- Ga at the Σ17 (530)/[001] STGB of body-centered cubic Mo, 0.87 nm² per solute atom: RPBE (remark: the same calculation in r2SCAN missed its lab check) E_seg at the most favorable segregation site, relative to a substitutional site in bulk Mo (negative if bound) -0.38 eV